Calculated properties

MS2 run on CsRbSnCl₆ (space group #216) (remark: doubtful: it includes the strain energy of another functional's geometry) finished: energy of mixing from Rb2SnCl6 and Cs2SnCl6 in the Fm-3m structure = 2.180 meV/atom